Simulation summary

Calculations on MnPt$_9$In$_2$ (P4/mmm, tetragonal) with r2SCAN meta-GGA yield a plasma frequency of 4.33 eV, a rms Fermi velocity of 3.60 ×10⁵ m/s, a resistivity times mean free path of 10.6 ×10⁻¹⁶ Ω m², a lowest plasma frequency of 3.73 eV, a highest plasma frequency of 4.61 eV and a resistivity times mean free path along best axis of 9.47 ×10⁻¹⁶ Ω m².
Calculations on ordered CdTe$_{0.875}$Se$_{0.125}$ (F$\bar{4}$3m, cubic) with r2SCAN+rVV10 yield an electron density of states mass of 0.099 m_e, an effective density of conduction states at 300 K of 7.8e+17 per cm³, a distance to the next conduction band of 1.00 eV, a hole mass of 0.60 m_e, a hole density of states mass of 1.7 m_e and an effective density of valence states at 300 K of 5.7e+19 per cm³.
With r2SCAN meta-GGA, we obtain for MnPtRhO$_6$ (P$\bar{3}$1c, trigonal) an electrons per atom (filled shells, O 2p) of 4.8 and a band centre from the Fermi level (filled shells, O 2p) of -4.34 eV.
Calculations on NbMnRu$_2$ (Fm$\bar{3}$m, cubic) with r2SCAN meta-GGA yield a volume of 14.8 Å³/atom.
With r2SCAN+rVV10, we obtain for Ta$_2$PtSe$_4$S$_2$ (C2/m, monoclinic) a colour CIELAB (L*) of 64, a colour CIELAB (a*) of 2, a colour CIELAB (b*) of -1 and a colour CIELAB (C*) of 2.
With r2SCAN meta-GGA, we obtain for TbPtIn (P$\bar{6}$2m, hexagonal) a unscreened plasma energy of free electrons of 3.84 eV, a least unscreened plasma energy over polarisations of 3.12 eV, a lowest plasmon of 14.11 eV, a sunlight absorbed by an opaque piece of 46 %, a daylight through a 10 nm film of 24 % and a width of hyperbolic range of 0.00 eV.
Calculations on Ce$_6$PuMg$_2$ (C2/m, monoclinic) with r2SCAN meta-GGA yield a net moment of 0.42 μB/atom.
Calculations on the 119Sn Mössbauer spectrum of Sr$_2$Pd$_3$Ga$_4$Sn (P$\bar{4}$m2, tetragonal) with r2SCAN meta-GGA yield an isomer shift against CaSnO3 or SnO2 (Sn) of 1.85 mm/s, a quadrupole splitting (Sn) of 0.87 mm/s, a field gradient Vzz (Sn) of -10.5 ×10²¹ V/m² and a field gradient's asymmetry (Sn) of 0.00.